Calculated properties

strontium trisulfide(100) surface in P-42₁m, 10.0 Å thick layer
functional: r2SCAN
calculated band gap: 1.5 eV

FePdP(100) surface in P4/nmm, 9.0 Å thick layer
functional: HSE06
calculated band gap: 0.0 eV

BaRuZnP in P4/nmm, (100) surface, 4.0 Å film
functional: HSE06
calculated band gap: 0.0 eV

CdZnHg₂Se₃Te in Cm
functional: HSE06
calculated band gap: 0.7 eV

Ca₃PbH₂(110) surface in Cmcm, 20.8 Å thick layer
functional: HSE06
calculated band gap: 0.4 eV

Hf5SSe9 in Cm
functional: HSE06+D3(BJ)
calculated band gap: 1.2 eV

ordered InCl₀.₆I₀.₄(010) surface in C2/m, 4.8 Å thick layer
functional: r2SCAN
calculated band gap: 3.0 eV

HgZn₃SSe₃(010) surface in Cm, 8.0 Å thick layer
functional: HSE06
calculated band gap: 2.4 eV

Li2Ba2SbBi in P-6m2
functional: HSE06
calculated band gap: 1.2 eV

CePtSi(100) surface in I4₁md, 6.1 Å thick layer
functional: HSE06
calculated band gap: 0.0 eV
expt.: bulk CePtSi (I41md): band gap = 0 eV (a metal, no gap)

Sc2CSe in R3m
functional: PBEsol
calculated band gap: 0.7 eV

LaFeCoAsN in Cmc2₁
functional: optPBE-vdW
calculated band gap: 0.0 eV